Calculated properties

| Compound | Space group | Case | Theory | Remark | Result |
|---|---|---|---|---|---|
| Al₂In₃P₂Sb₃ | R3m | - | PBEsol | - | cell volume per atom 28.6 Å³ per atom |
| AuI₂Na | P6₃/mmc | - | PBEsol | - | static relative permittivity 4.9 |
| BaNaAuF6 | C2 | - | PBEsol | - | lowest zone-center optical phonon frequency (negative if imaginary) 44.18 cm⁻¹ |
| CoHfPdSi₂ | I4̄m2 | - | PBEsol | - | room-temperature resistivity 20.9 uOhm cm |
| Na7NbO6 | R3 | - | PBEsol | - | formation enthalpy -1.73 eV atom⁻¹ |
| rhombohedral cadmium metastannate | - | +1.5% [112̄0] uniaxial strain, lateral dimensions fixed | r²SCAN | - | lowest zone-center optical phonon frequency (negative if imaginary) 105.3 cm⁻¹; mean electronic dielectric constant ε∞ 4.390; long-wavelength refractive index n∞ averaged over polarisation directions 2.095 |
| Hf₅Pt₃ | P4̄m2 | at the lattice parameters of Ti₅Pt₃ | r²SCAN | doubtful | density of states within about 0.2 eV of the Fermi energy 0.515 states/eV per atom |
| LiTi | P4/nmm | - | r²SCAN | - | ρ 2.437 g/cc; avg. NN distance rNN 2.787 Å; a-axis length 2.829 Å |
| InO₂Rb | R3̄m | - | r²SCAN | - | lowest zone-center optical phonon frequency (negative if imaginary) 80.13 cm⁻¹; mean electronic dielectric constant ε∞ 3.752; long-wavelength refractive index n∞ averaged over polarisation directions 1.937; double refraction (ne − no) -0.133 |
| BPtRh₂Sc | P4/mmm | - | PET-OMat-S (machine-learned potential) | - | elastic stiffness constant C44 49.20 GPa; Hill-averaged Poisson ratio 0.325; polycrystalline longitudinal elastic wave velocity vl 5.310 km/s; vt (polycrystal) 2.705 km/s; Debye temperature ΘD from the average sound velocity 371.6 K |
| CuIr₃ | Cmmm | +1.2% strain applied along the [100] axis | r²SCAN | - | cell volume per atom 13.9 Å³ per atom |
| Al₄AsP₃ | P3m1 | - | PET-OMat-S (machine-learned potential) | without LO-TO splitting | highest optical phonon frequency at Γ 447 cm⁻¹ |
| Ga₃InP₂Sb₂ | P3m1 | - | r2SCAN+SOC | - | density of states within about 0.2 eV of the Fermi energy 0.022 states/eV per atom |
| Al₆CoZn₂ | P6̄2m | - | PBEsol | - | lowest zone-center optical phonon frequency (negative if imaginary) 84.02 cm⁻¹ |
| Ca₄CdSrTe₆ | C2/m | - | PET-OMAD-S (machine-learned potential) | - | formation enthalpy -1.41 eV atom⁻¹ |
| O₁₂WY₆ | R3̄ | (112̄0)-plane biaxial strain: -3% | PET-MAD-S 1.6 (machine-learned potential) | - | E_strain 20.25 meV atom⁻¹; mean in-plane stress σ∥ (positive = tensile) -8.338 GPa |